We ran r2SCAN+U on FeInTeO6 (P42nm) and found that its √⟨u²⟩ per Cartesian component for Fe at 298 K is 0.064 Å, its √⟨u²⟩ per Cartesian component for In at 298 K is 0.063 Å, its √⟨u²⟩ per Cartesian component for Te at 298 K is 0.051 Å and its √⟨u²⟩ per Cartesian component for O at 298 K is 0.076 Å. We ran r2SCAN+rVV10 on MgMnSe2 (P-4m2) and found that its √⟨u²⟩ per Cartesian component for Mg at 298 K is 0.127 Å, its √⟨u²⟩ per Cartesian component for Mn at 298 K is 0.127 Å and its √⟨u²⟩ per Cartesian component for Se at 298 K is 0.118 Å. When Fe₆Si₂B (#189) is calculated with DFT (r2SCAN), the √⟨u²⟩ per Cartesian component for Fe at 298 K is 0.067 Å, the √⟨u²⟩ per Cartesian component for Si at 298 K is 0.068 Å and the √⟨u²⟩ per Cartesian component for B at 298 K is 0.079 Å. We ran DFT (r2SCAN) on AgAsS₂ (#148) and found that its √⟨u²⟩ per Cartesian component for Ag at 298 K is 0.170 Å, its √⟨u²⟩ per Cartesian component for As at 298 K is 0.122 Å and its √⟨u²⟩ per Cartesian component for S at 298 K is 0.128 Å. We ran DFT (r2SCAN) on AgHf₂TeO₈ (#65) and found that its √⟨u²⟩ per Cartesian component for Ag at 298 K is 0.078 Å, its √⟨u²⟩ per Cartesian component for Hf at 298 K is 0.064 Å, its √⟨u²⟩ per Cartesian component for Te at 298 K is 0.054 Å and its √⟨u²⟩ per Cartesian component for O at 298 K is 0.083 Å. When CaCrO(PO4) (C2/c) is calculated with r2SCAN+U, the √⟨u²⟩ per Cartesian component for Ca at 298 K is 0.106 Å, the √⟨u²⟩ per Cartesian component for Cr at 298 K is 0.061 Å, the √⟨u²⟩ per Cartesian component for P at 298 K is 0.060 Å and the √⟨u²⟩ per Cartesian component for O at 298 K is 0.081 Å. We ran DFT (r2SCAN) on Lu4Zr3O12 (P-1) and found that its √⟨u²⟩ per Cartesian component for Lu at 298 K is 0.063 Å, its √⟨u²⟩ per Cartesian component for Zr at 298 K is 0.062 Å and its √⟨u²⟩ per Cartesian component for O at 298 K is 0.077 Å. We ran DFT (r2SCAN) on PbCdOCl₂ (#14) and found that its √⟨u²⟩ per Cartesian component for Pb at 298 K is 0.132 Å, its √⟨u²⟩ per Cartesian component for Cd at 298 K is 0.130 Å, its √⟨u²⟩ per Cartesian component for O at 298 K is 0.119 Å and its √⟨u²⟩ per Cartesian component for Cl at 298 K is 0.151 Å. When MgCoGe₂O₆ (#2) is calculated with r2SCAN+U, the √⟨u²⟩ per Cartesian component for Mg at 298 K is 0.076 Å, the √⟨u²⟩ per Cartesian component for Co at 298 K is 0.069 Å, the √⟨u²⟩ per Cartesian component for Ge at 298 K is 0.062 Å and the √⟨u²⟩ per Cartesian component for O at 298 K is 0.077 Å. We ran DFT (r2SCAN) on SrNiIn₄ (#63) and found that its √⟨u²⟩ per Cartesian component for Sr at 298 K is 0.100 Å, its √⟨u²⟩ per Cartesian component for Ni at 298 K is 0.096 Å and its √⟨u²⟩ per Cartesian component for In at 298 K is 0.109 Å. When DyCr₄Al₈ (#139) is calculated with DFT (r2SCAN), the √⟨u²⟩ per Cartesian component for Dy at 298 K is 0.074 Å, the √⟨u²⟩ per Cartesian component for Cr at 298 K is 0.066 Å and the √⟨u²⟩ per Cartesian component for Al at 298 K is 0.078 Å. When CaIn2SnTe4 (P2/m) is calculated with r2SCAN+rVV10, the √⟨u²⟩ per Cartesian component for Ca at 298 K is 0.120 Å, the √⟨u²⟩ per Cartesian component for In at 298 K is 0.133 Å, the √⟨u²⟩ per Cartesian component for Sn at 298 K is 0.128 Å and the √⟨u²⟩ per Cartesian component for Te at 298 K is 0.118 Å. When CsErZnTe₃ (#63) is calculated with r2SCAN+rVV10, the √⟨u²⟩ per Cartesian component for Cs at 298 K is 0.156 Å, the √⟨u²⟩ per Cartesian component for Er at 298 K is 0.113 Å, the √⟨u²⟩ per Cartesian component for Zn at 298 K is 0.131 Å and the √⟨u²⟩ per Cartesian component for Te at 298 K is 0.114 Å. We ran r2SCAN+rVV10 on Cs₃Sr₂PaS₆ (#12) and found that its √⟨u²⟩ per Cartesian component for Cs at 298 K is 0.140 Å, its √⟨u²⟩ per Cartesian component for Sr at 298 K is 0.103 Å, its √⟨u²⟩ per Cartesian component for Pa at 298 K is 0.084 Å and its √⟨u²⟩ per Cartesian component for S at 298 K is 0.106 Å. When KNd₂NbO₆ (#12) is calculated with DFT (r2SCAN), the √⟨u²⟩ per Cartesian component for K at 298 K is 0.105 Å, the √⟨u²⟩ per Cartesian component for Nd at 298 K is 0.068 Å, the √⟨u²⟩ per Cartesian component for Nb at 298 K is 0.063 Å and the √⟨u²⟩ per Cartesian component for O at 298 K is 0.086 Å. We ran DFT (r2SCAN) on ErTaO₄ (#13) and found that its √⟨u²⟩ per Cartesian component for Er at 298 K is 0.062 Å, its √⟨u²⟩ per Cartesian component for Ta at 298 K is 0.055 Å and its √⟨u²⟩ per Cartesian component for O at 298 K is 0.075 Å. We ran r2SCAN+rVV10 on SnSb₄Se₇ (#164) and found that its √⟨u²⟩ per Cartesian component for Sn at 298 K is 0.129 Å, its √⟨u²⟩ per Cartesian component for Sb at 298 K is 0.140 Å and its √⟨u²⟩ per Cartesian component for Se at 298 K is 0.119 Å. When YInSe2 (R3m) is calculated with r2SCAN+rVV10, the √⟨u²⟩ per Cartesian component for Y at 298 K is 0.108 Å, the √⟨u²⟩ per Cartesian component for In at 298 K is 0.222 Å and the √⟨u²⟩ per Cartesian component for Se at 298 K is 0.107 Å. We ran r2SCAN+U on CaMg₆VO₈ (#123) and found that its √⟨u²⟩ per Cartesian component for Ca at 298 K is 0.057 Å, its √⟨u²⟩ per Cartesian component for Mg at 298 K is 0.069 Å, its √⟨u²⟩ per Cartesian component for V at 298 K is 0.056 Å and its √⟨u²⟩ per Cartesian component for O at 298 K is 0.069 Å. We ran DFT (r2SCAN) on ZnBeSe₂ (#115) and found that its √⟨u²⟩ per Cartesian component for Zn at 298 K is 0.100 Å, its √⟨u²⟩ per Cartesian component for Be at 298 K is 0.101 Å and its √⟨u²⟩ per Cartesian component for Se at 298 K is 0.084 Å. When YRu2Si2 (I4/mmm) is calculated with DFT (r2SCAN), the √⟨u²⟩ per Cartesian component for Y at 298 K is 0.078 Å, the √⟨u²⟩ per Cartesian component for Ru at 298 K is 0.059 Å and the √⟨u²⟩ per Cartesian component for Si at 298 K is 0.066 Å. We ran DFT (r2SCAN) on TbRh₂Ge₂ (#139) and found that its √⟨u²⟩ per Cartesian component for Tb at 298 K is 0.084 Å, its √⟨u²⟩ per Cartesian component for Rh at 298 K is 0.069 Å and its √⟨u²⟩ per Cartesian component for Ge at 298 K is 0.071 Å. When NaBa3BiO6 (R-3c) is calculated with DFT (r2SCAN), the √⟨u²⟩ per Cartesian component for Na at 298 K is 0.112 Å, the √⟨u²⟩ per Cartesian component for Ba at 298 K is 0.085 Å, the √⟨u²⟩ per Cartesian component for Bi at 298 K is 0.065 Å and the √⟨u²⟩ per Cartesian component for O at 298 K is 0.100 Å. We ran DFT (r2SCAN) on BaAlSiH (#156) and found that its √⟨u²⟩ per Cartesian component for Ba at 298 K is 0.093 Å, its √⟨u²⟩ per Cartesian component for Al at 298 K is 0.088 Å, its √⟨u²⟩ per Cartesian component for Si at 298 K is 0.092 Å and its √⟨u²⟩ per Cartesian component for H at 298 K is 0.149 Å. When Ag₃CuIn₄Te₈ (#81) is calculated with r2SCAN+rVV10, the √⟨u²⟩ per Cartesian component for Ag at 298 K is 0.178 Å, the √⟨u²⟩ per Cartesian component for Cu at 298 K is 0.151 Å, the √⟨u²⟩ per Cartesian component for In at 298 K is 0.134 Å and the √⟨u²⟩ per Cartesian component for Te at 298 K is 0.131 Å. When Li₄MoO₅ (#2) is calculated with DFT (r2SCAN), the √⟨u²⟩ per Cartesian component for Li at 298 K is 0.123 Å, the √⟨u²⟩ per Cartesian component for Mo at 298 K is 0.069 Å and the √⟨u²⟩ per Cartesian component for O at 298 K is 0.081 Å. We ran DFT (r2SCAN) on CsNa₂Cl₃·2H₂O (#15) and found that its √⟨u²⟩ per Cartesian component for Cs at 298 K is 0.173 Å, its √⟨u²⟩ per Cartesian component for Na at 298 K is 0.158 Å, its √⟨u²⟩ per Cartesian component for O at 298 K is 0.162 Å, its √⟨u²⟩ per Cartesian component for H at 298 K is 0.205 Å and its √⟨u²⟩ per Cartesian component for Cl at 298 K is 0.155 Å. When perovskite LuMnO₃ is calculated with r2SCAN+U, the √⟨u²⟩ per Cartesian component for Lu at 298 K is 0.068 Å, the √⟨u²⟩ per Cartesian component for Mn at 298 K is 0.063 Å and the √⟨u²⟩ per Cartesian component for O at 298 K is 0.076 Å. When Tl₂PtCl₆ (#225) is calculated with r2SCAN+rVV10, the √⟨u²⟩ per Cartesian component for Tl at 298 K is 0.176 Å, the √⟨u²⟩ per Cartesian component for Pt at 298 K is 0.106 Å and the √⟨u²⟩ per Cartesian component for Cl at 298 K is 0.150 Å. When CaCuMg14O16 (Pmmm) is calculated with DFT (r2SCAN), the √⟨u²⟩ per Cartesian component for Ca at 298 K is 0.058 Å, the √⟨u²⟩ per Cartesian component for Cu at 298 K is 0.065 Å, the √⟨u²⟩ per Cartesian component for Mg at 298 K is 0.066 Å and the √⟨u²⟩ per Cartesian component for O at 298 K is 0.067 Å. We ran DFT (r2SCAN) on Na₃BiO₃ (#217) and found that its √⟨u²⟩ per Cartesian component for Na at 298 K is 0.111 Å, its √⟨u²⟩ per Cartesian component for Bi at 298 K is 0.090 Å and its √⟨u²⟩ per Cartesian component for O at 298 K is 0.108 Å. We ran DFT (r2SCAN) on Cs2NaAgF6 (Fm-3m) and found that its √⟨u²⟩ per Cartesian component for Cs at 298 K is 0.116 Å, its √⟨u²⟩ per Cartesian component for Na at 298 K is 0.118 Å, its √⟨u²⟩ per Cartesian component for Ag at 298 K is 0.088 Å and its √⟨u²⟩ per Cartesian component for F at 298 K is 0.128 Å.